Crystal & Case & Method & Remark & Transition-state level, with the zero of energy at the separated reactants [eV] & Barrier height measured from the adsorbed state [eV] & Change in transition-state energy on inhibition, inhibited minus uninhibited, most favourable site on each surface [eV] \\
\hline
clean Ru(0001) surface & reaction Ru(tmm)(CO)3 → Ru(tmm)(CO)2* + CO* (Ru(tmm)(CO)3 = tricarbonyl(trimethylenemethane)ruthenium) at a full inhibitor layer of 1,3-diisopropylimidazol-2-ylidene (bound by IiPr → C9H15N2* + ½ H2; 1.9 per nm²), 1.57 nm² surface unit cell & rev-vdW-DF2//r2SCAN+rVV10 & not checked against measurements; a higher saddle may lie on the way; a spectator ligand has slipped on or left its metal; from a constrained structure, not a true saddle; the inhibitors move aside, over an unknown barrier & 1.48 & 1.86 & 4.82 \\